[ωB97M-V//ωB97X-D3(BJ)] gas-phase dissociation MoO2(OMe)⁺ → MoO2⁺ + OCH3 (remark: not checked against measurements): E_diss at 0 K = 4.30 eV
[ωB97M-V//ωB97X-D3(BJ)] the gas-phase dissociation WCl2(OH)⁺ → WCl2⁺ + OH (remark: not checked against measurements; a ground state's spin is unsure): E_diss at 0 K = 5.19 eV